First-principles data

| Formula | Space group | Case | Method | Remark | Result |
|---|---|---|---|---|---|
| InBa3Se4Cl | I4/mcm, tetragonal | neutral point defect V_In, periodic cell with 36 atoms | BLYP | - | computed ε(lowest unoccupied) − ε(highest occupied) 0.343 eV |
| Sn3Si5 | Pmm2, orthorhombic | neutral point defect F_i, periodic cell with 32 atoms | mBEEF | - | computed ε(lowest unoccupied) − ε(highest occupied) 0.000 eV |
| In7N2P3As2 | P1, triclinic | - | r2SCAN | - | computed ε(lowest unoccupied) − ε(highest occupied) 0.000 eV |
| CuGe2P3 | Cc, monoclinic | - | LDA | - | computed ε(lowest unoccupied) − ε(highest occupied) 0.000 eV |
| YAsTe | Pnma, orthorhombic | point defect Sb_Te, 1/8 substitution | optB86b-vdW | - | computed ε(lowest unoccupied) − ε(highest occupied) 0.000 eV |
| Ti2GaCuO6 | R3, rhombohedral | point defect Pd_Cu, 1/4 substitution | HSEsol | - | computed ε(lowest unoccupied) − ε(highest occupied) 1.464 eV; total magnetic moment per cell 1 Bohr magnetons; largest local magnetic moment (spin contribution) 0.824 Bohr magnetons |
| Cr2SnTe4 | I41/amd, tetragonal | neutral point defect V_Sn, periodic cell with 28 atoms | PBEsol | doubtful: the moment doesn't fit the electron count, so bands are partly filled on this k-mesh | computed ε(lowest unoccupied) − ε(highest occupied) 0.000 eV |
| kesterite SnZnCu2Se4 | - | point defect Re_Cu (site 1 of 2), 1/10 substitution | PBEsol | - | computed ε(lowest unoccupied) − ε(highest occupied) 0.000 eV |
| Ti4Pt3NiGe4 | R3m | neutral Ge vacancy (site 2 of 4), 36-atom cell | r2SCAN | - | computed ε(lowest unoccupied) − ε(highest occupied) 0.000 eV |
| Sn3Ge2Si3 | P3m1, trigonal | neutral point defect Si_Sn (site 2 of 3), periodic cell with 32 atoms | HSE06 | - | computed ε(lowest unoccupied) − ε(highest occupied) 0.109 eV |
| SnGeO4 | C2/m | neutral Ge vacancy, 36-atom cell | PBEsol | - | computed ε(lowest unoccupied) − ε(highest occupied) 0.000 eV |
| Pb7S5Se2 | P-1, triclinic | neutral point defect Pb_i, periodic cell with 28 atoms | HISS+SOC | - | computed ε(lowest unoccupied) − ε(highest occupied) 0.281 eV |
| Pb7S4Se3 | P1, triclinic | - | PBEsol | - | computed ε(lowest unoccupied) − ε(highest occupied) 0.120 eV; computed width of the largest electronic gap close to E_F 0.299 eV |
| scheelite-type CaMoO4 | I41/a | K substituting for Mo, 1 in 8 | HSE06 | - | computed ε(lowest unoccupied) − ε(highest occupied) 0.000 eV; total magnetic moment per cell 3 Bohr magnetons; largest local magnetic moment (spin contribution) 0.430 Bohr magnetons |
| SrBaSi | Pnma, orthorhombic | point defect Y_Ba, 1/8 substitution | HSE06 | doubtful: the moment doesn't fit the electron count, so bands are partly filled on this k-mesh | computed ε(lowest unoccupied) − ε(highest occupied) 0.000 eV; total magnetic moment per cell 0.750 Bohr magnetons; largest local magnetic moment (spin contribution) 0.122 Bohr magnetons |
| WCuBa2O6 | I4/mmm, tetragonal | - | HSE06 | - | computed ε(lowest unoccupied) − ε(highest occupied) 2.981 eV; largest local magnetic moment (spin contribution) 0.777 Bohr magnetons |
| delafossite GaCuO2 | - | point defect Mn_Cu, 7.69% Mn doping | M08-HX | - | computed ε(lowest unoccupied) − ε(highest occupied) 3.527 eV; total magnetic moment per cell 4 Bohr magnetons; largest local magnetic moment (spin contribution) 3.873 Bohr magnetons |
| CaKCl3 | Cmcm, orthorhombic | point defect Bi_Ca, 1/6 substitution | GW (G0W0@r2SCAN) | - | computed ε(lowest unoccupied) − ε(highest occupied) 3.040 eV |
| stannite SnCdCu2Te4 | - | point defect Ge_Te, 1/16 substitution | LDA | - | computed ε(lowest unoccupied) − ε(highest occupied) 0.000 eV |
| Pb6CdSnS8 | P2/m | neutral Sn-on-S antisite (next to 1 Cd and 5 Pb), 32-atom cell | PBEsol | - | computed ε(lowest unoccupied) − ε(highest occupied) 0.000 eV |
| In2CuAsS2 | I-4m2, tetragonal | point defect Se_S, 1/10 substitution | r2SCAN | - | computed ε(lowest unoccupied) − ε(highest occupied) 0.000 eV |
| 3C-SiC | F-43m | Au substituting for Si, 1 in 27 | PBEsol+D3 | - | computed ε(lowest unoccupied) − ε(highest occupied) 0.000 eV |
| ZrSnS2Te2 | Cm | - | r2SCAN | - | computed ε(lowest unoccupied) − ε(highest occupied) 0.000 eV |
| CsMnCl3 | Pm-3m | Fe substituting for Mn, 1 in 8 | HSE06 | - | computed ε(lowest unoccupied) − ε(highest occupied) 3.951 eV; total magnetic moment per cell 1 Bohr magnetons; largest local magnetic moment (spin contribution) 4.531 Bohr magnetons |